Simulation summary

compound, system, method, remark, intrinsic-atomic-orbital (IAO) charge of Al (ground state) [e]
(0001) Al0.25Ga0.75N capped with Al2O3, Al atom (bonded to 4 N at 1.89 to 1.92 Å; 3.7 Å from the defect's centre; 4.1 Å into the Al0.25Ga0.75N from the interface at the N face (000-1) of Al0.25Ga0.75N) at interstitial H (charge +1; 5.4 Å into the Al0.25Ga0.75N from the interface at the N face (000-1) of Al0.25Ga0.75N) in a stack, HSE06 hybrid DFT, one small model of the interface; the glass has partly ordered, 1.08